PET-OMat-S (machine-learned potential) run on MnFe2Co (space group Imm2) finished: lowest optical phonon at the zone centre (negative if imaginary) = 165.0 cm⁻¹
LDA run on COTi2 (space group R-3m) finished: lowest optical phonon at the zone centre (negative if imaginary) = 254.2 cm⁻¹